Task: estimate the hybrid DFT (HSE06) result for Sr4AgTa3O12 (space group P21/c).
Answer: theoretical band gap with SOC 2.28 eV

Task: estimate the hybrid DFT (HSE06) result for AgSc15O16(SeO3)8 (space group P1).
Answer: theoretical band gap with SOC 2.69 eV

Q: What does hybrid DFT (HSE06) give for monoclinic Li23CuHf12O36 (space group C2, monoclinic)?
A: The theoretical band gap with SOC is 3.85 eV.

Task: estimate the hybrid DFT (HSE06) result for Hf7AsO16 (space group P1).
Answer: theoretical band gap with SOC 4.13 eV

Q: What does r2SCANh give for monoclinic Lu12BiTa3O28 (space group P2, monoclinic)?
A: The theoretical band gap with SOC is 3.36 eV, the mass density is 9.72 g/cm³ and the ΔE vs. competing phases is 11 meV/atom.

Q: What does hybrid DFT (HSE06) give for rhombohedral PbGd12In3O24 (space group R-3, rhombohedral)?
A: The theoretical band gap with SOC is 1.11 eV.

Task: estimate the r2SCANh result for TlCuZn6Be6S14 (space group R3).
Answer: theoretical band gap with SOC 1.79 eV, mass density 3.92 g/cm³ and ΔE vs. competing phases 64 meV/atom

Task: estimate the hybrid DFT (HSE06) result for monoclinic Y23CuAl8O48 (space group Pm, monoclinic).
Answer: theoretical band gap with SOC 2.54 eV